We ran DFT-r2SCAN on a Zn atom (bonded to 5 O; 3.76 Å from the defect) at an O vacancy holding one H (charge -1; as H on metal; the missing O was bonded to 1 Ga and 3 Zn; nearest metals Zn at 1.8 Å, Zn at 1.9 Å, Ga at 2.3 Å, Zn at 2.4 Å and Zn at 3.3 Å) in amorphous oxide of Ga and Zn in the atomic ratio 1:2 (remark: not checked against measurements; a learned potential made the glass; metals trap two of the electrons, and in HSE06 such forms are almost never as stable as charge +1; includes a lasting rearrangement of the glass; without the cell's charged background, about 0.2 eV higher per unit of positive charge; with the core hole its sign may differ) and found that its initial-state Zn 1s core-level binding energy shift relative to the Zn average in the defect-free film is -0.32 eV and its defect-induced initial-state shift in the Zn 1s binding energy of the same atom is 0.15 eV.
We ran DFT-r2SCAN on a Zn atom (bonded to 5 O; 3.73 Å from the defect) at an O vacancy (charge 0; the missing O was bonded to 2 Ga and 1 Zn; nearest metals Ga at 1.3 Å, Ga at 1.5 Å, Zn at 2.6 Å, Zn at 3.1 Å and Zn at 3.1 Å) in amorphous oxide of Ga and Zn in the atomic ratio 1:5 (remark: not checked against measurements; a learned potential made the glass; with the core hole its sign may differ) and found that its initial-state Zn 1s core-level binding energy shift relative to the Zn average in the defect-free film is -0.20 eV and its defect-induced initial-state shift in the Zn 1s binding energy of the same atom is -0.01 eV.